Simulation summary

1. K2AlF6 (space group P-3m1): WC cell volume per atom 13.9 Å^3/atom
2. monoclinic In2GaAs3 (space group C2/m), (001) in-plane biaxial strain of +2%, no out-of-plane cell relaxation: vdW-DF-cx DOS near EF (about ±0.4 eV) 0.329 states/eV per atom
3. rhombohedral Mo7Co6 (space group R-3m): GAM cell volume per atom 13.1 Å^3/atom
4. tetragonal NaBrF (space group I4/mmm), using the NaClF cell parameters: HSE06 theoretical smallest direct gap 2.250 eV, direction-averaged hole mass mh (harmonic mean) 0.956 m₀
5. Sc2Co3In (space group P63/mmc): PBEsol elastic modulus C13 95.14 GPa, elastic modulus C33 154.3 GPa, elastic modulus C44 21.43 GPa, maximum site-projected spin moment 0.835 μB, Poisson's ratio (Voigt–Reuss–Hill average) 0.370, longitudinal wave speed cL in a polycrystal 4.962 km/s
6. orthorhombic FeCo4Pt6Zn (space group Pmm2): vdW-DF2 DOS near EF (about ±0.4 eV) 1.086 states/eV per atom, spin polarization around the Fermi energy -44.51 %, maximum site-projected spin moment 2.747 μB
7. monoclinic Li2NiPbO4 (space group P2/m): BEEF-vdW maximum site-projected spin moment 1.542 μB
8. orthorhombic Si2CGe (space group Cmm2), ε = +3% along [001], all other strain components zero: PBEsol DOS near EF (about ±0.4 eV) 0.082 states/eV per atom, energy difference ΔE with respect to the unstrained lattice 7.497 meV atom⁻¹, tension-positive uniaxial stress 5.655 GPa